According to ωB97M-V/C-PCM//B3LYP-D4, breaking of the Hf–O bond of cluster Hf(OH)3–OZr(OH)3 (model of doped or mixed HfO2) by H2O2 in water without cleaving the O–O bond of H2O2 (1 M etchant, 3 more waters treated explicitly, bond from the metal to the incoming group forms first) (remark: this method missed its lab check; the metal has fewer neighbors than in many solids, so may react far more easily than its film; the metal may hold too few waters; ωB97M-V's barriers on metals are below measured ones; forms with a further bridge, which can be much lower, were left out) has a common logarithm of the transition-state theory (TST) rate per bond per second in 1 molar etchant at 25 °C of 1.3.
According to r2SCAN, Ge migration by the vacancy mechanism in Ta2AlC [P63/mmc] (on Al's site, paired with a vacancy of Al) (remark: not checked against measurements; activation energies built on it missed their lab check) has a migration energy in the (001) plane of 0.75 eV and an energy of the highest solute–vacancy exchange transition state above the lowest-energy solute–vacancy pair of 0.40 eV.
According to HSE06, an O vacancy with added H and OH near the interface of HfO2/SiO2 on Si(001) (0.1 Å from the upper (001) face of Si, interface 1, into amorphous SiO2) (remark: one site in one model; a lower structure may be missing; not checked against measurements) has a reaction energy for passivation exchanging atoms with gas-phase H2 and O2, Fermi level at mid-gap of Si, exothermic negative of -3.28 eV and a passivation reaction energy (negative if exothermic) from H2O (Fermi level at mid-gap of Si) of -0.66 eV.
At the r2SCAN level, an O atom (bonded to 3 In and 1 Ga; 3.62 Å from the defect) at an O vacancy (charge +2; the missing O was bonded to 2 Ga; nearest metals Ga at 1.9 Å, Ga at 2.7 Å, Ga at 2.8 Å, In at 2.8 Å and Ga at 3.1 Å) in a-In-Ga-O (cation ratio In:Ga = 1:2) (remark: not checked against measurements; a learned potential made the glass; without the cell's charged background, about 0.2 eV higher per unit of positive charge; with the core hole its sign may differ) shows an initial-state contribution to the O 1s binding energy shift from the average over O atoms in the defect-free film of -0.39 eV and an initial-state contribution to the O 1s binding energy shift, referenced to the same atom with no defect present of -0.01 eV.
At the PBEsol on r²SCAN geometries level, an extra Ta atom in amorphous TaN (relaxed from the largest voids, mean over sites) (remark: the same calculation in r2SCAN missed its lab check; a learned potential made the glass; other atoms move most in some hops; an estimate, as the glass settled further at some sites; single hops understate the barrier to diffusion) shows a dissolution energy at the saddle point of the lowest-barrier hop, relative to bulk Ta of 1.91 eV.
At the HSE06 level, Sc on Hf's site next to Si on Hf's site in HfO2 [Pca21] (charge 0, spin 1/2, about C1 symmetry) (remark: a lower, rearranged state exists; the electron may be partly the host's own) shows a summed spin population Σρ(Hf) of -0.01 electrons, a summed spin population Σρ(O) of 1.02 electrons, a summed spin population Σρ(Sc) of 0.00 electrons and a summed spin population Σρ(Si) of -0.01 electrons.
According to optB88-vdW//rev-vdW-DF2, bond cleavage in HCOOH* yielding CHOH* and O* on the (110) facet of Mo after preadsorption of 2.3 C5H4Et per nm² (slab area 1.75 × 10⁻¹⁴ cm² per cell) (remark: the same calculation in rev-vdW-DF2 missed its lab check on clean surfaces' barriers; any barrier to entering the layer is left out) has a TS energy vs. gas-phase reactant of -0.95 eV.
According to BEEF-vdW on rev-vdW-DF2 geometries, an ordered monolayer of the sulfonic acid C6H6O3S (R-SO3H → RSO3* + H*, R = phenyl, H* on a surface anion) on unfunctionalized AlN(10-10) (Γ = 4.32 molecules nm⁻², 2/cell) (remark: this kind of calculation missed its lab check; such changes were mostly too negative) has a change in work function after coating, taken as the vacuum-level step with band bending neglected of -1.30 eV.
At the B2GP-PLYP-D3(BJ)//ωB97X-D3(BJ) level, the gas-phase dissociative electron attachment e⁻ + Hf(NMe2)3(NSi2H6) → Hf(NMe2)2(NSi2H6)⁻ + NMe2 (remark: not checked against measurements) shows a 0 K thermochemical threshold energy of 3.66 eV.
At the PBEsol level, the band of the symmetric Si-C stretch of CH3 bonded to Si (one mode per cell) at the reacting site after the step SiMe3(NMe2) → SiMe3* + NMe2* on bare InAs(110) (1.6 nm² cell) (remark: the product may have lower forms) shows a mean internuclear distance r of the bonds taking part in the stretch of 1.872 Å.
According to transition-state theory on RPBE, a lone Hf adatom at a square-microfaceted A step on Ni(111) (remark: the same calculation in r2SCAN+rVV10 missed its lab check on barriers; the prefactor is assumed, and may be tenfold off) has an exchange-mediated step-descent rate per path, 25 °C of 6.9e+09 s⁻¹, an exchange-mediated step-descent rate per path, 100 °C of 2.1e+10 s⁻¹ and an exchange-mediated step-descent rate per path, 250 °C of 7.3e+10 s⁻¹.
At the r2SCAN level, the P_Si-v_Hf associate in zircon-type HfSiO4 (charge state -1) shows a Q_Hf (Bader, single atom at r = 4.1 Å from the defect centre) of 2.73 e, a Q_O (Bader, single atom at r = 4.1 Å from the defect centre) of -1.44 e and a Q_Hf (Bader, single atom at r = 5.5 Å from the defect centre) of 2.71 e.
According to r2SCAN, an O atom (bonded to 3 Ga; 3.26 Å from the defect) at interstitial H (charge +1; as a hydroxyl; nearest metals Ga at 2.4 Å, Zn at 2.5 Å, Ga at 3.0 Å, Ga at 3.1 Å and Ga at 3.2 Å) in a-Ga-Zn-O (cation ratio Ga:Zn = 5:1) (remark: such values missed their lab check; a learned potential made the glass) has a ¹⁷O quadrupolar coupling constant C_Q of 5.22 MHz and an electric-field-gradient (EFG) asymmetry η of 0.78.
According to ωB97M-V//ωB97X-D3(BJ), the gas-phase dissociative electron attachment e⁻ + TaO(OH)(OtBu)2 → TaO(OtBu)2 + OH⁻ (remark: not checked against measurements) has a 0 K thermochemical threshold energy of 3.80 eV.
At the DD-r²SCAN level, Ag on Zn's site next to a vacancy of O in wurtzite ZnO [P63mc] (in its lowest form at each charge) (remark: not checked against measurements) shows a relaxation volume for q = +2, E_F at the VBM of 16.8 Å³, a relaxation volume in charge state +2 with the Fermi level at the conduction band minimum of 21.8 Å³, a change in formation energy per unit tensile biaxial strain in the (001) plane for charge state +2 with the Fermi level at the valence band maximum of -273 meV/%, a dE_f/dε for uniaxial stress ∥ [100] (ε > 0 in tension, q = +2, E_F = E_VBM, min. over orientations) of -112 meV/% and a strain coefficient of the formation energy (tension positive) for uniaxial loading along [100] with free lateral relaxation, most positive over orientations, charge +2, Fermi level at E_V of -56 meV/%.
At the HSE06 level, a Ge vacancy near the interface of SiO2 on Ge(001) (7.7 Å into the Ge from interface 1, at a site bonded to 4 Ge) (remark: one site in one model) shows a net magnetic moment (spin only) in charge state -2 of 0.00 Bohr magnetons and a smallest Ge-Ge interatomic distance across the vacant site (charge state -2) of 3.12 Å.